* rhombohedral ordered AlP0.2As0.6Sb0.2 (R3m): r2SCAN lowest Γ-point phonon frequency excluding acoustic modes (imaginary reported as negative) 48.27 cm-1, average lattice thermal conductivity at room temperature 38.19 W/(m K), lattice thermal conductivity κ_⊥ (normal to c) at room temperature 46.11 W/(m K), Tr(κ_L)/3 at room temperature with zero isotopic mass variance 38.50 W/(m K)
* La2Mn2O3Te2 (I4/mmm), -0.8% biaxial strain in the (100) plane: r2SCAN lowest Γ-point phonon frequency excluding acoustic modes (imaginary reported as negative) 62.36 cm-1